{"compound": "4H-SiC", "system": "pair made of a P-on-Si substitution and a Si vacancy, 4H polytype, charge 0, spin 3/2, on the hexagonal site of Si and the quasi-cubic site of Si, about Cs symmetry, nucleus: C with 3 Si at 1.84 Å, 3.38 Å from the atom with the most spin, mean of 2 alike", "method": "PBEsol on HSE06 geometries", "carbon-13 contact hyperfine coupling [MHz]": 34.5, "axial component b of the carbon-13 hyperfine tensor (A∥ = a + 2b) [MHz]": 16.5, "net spin within the atom's Voronoi cell [electrons]": 0.579}